Ca4SbBr5 [No. 12] was studied in r2SCAN+rVV10 with independent particles and HSE06's gap, at long wavelengths, where its IPA birefringence Δn(0) in the static limit equals 0.065 and its static refractive index in the independent-particle approximation equals 2.03.
Within r2SCAN, Li2BaSnSe4 [No. 121] is found to have a mean atomic volume of 27.3 A^3/atom.